Simulation summary

compound & symmetry & case & method & remark & surface energy σ [J m⁻²] \\
\hline
CuNiF6(11-20) surface & R-3 & t_film = 4.9 Å & DFT-PBEsol & - & 0.68 \\
IrV3(110) surface & Fm-3m & t_film = 6.3 Å & DFT (r2SCAN) & - & 3.03 \\
WMo2Si6 & Fmmm & (001) surface, 20.3 Å film & hybrid DFT (HSE06) & doubtful: it includes the strain energy of another functional's geometry & 2.50 \\
Bi2In4Ba(100) surface & P4_2/mnm & t_film = 9.1 Å & DFT (LDA) & doubtful: it includes the strain energy of another functional's geometry & 0.49 \\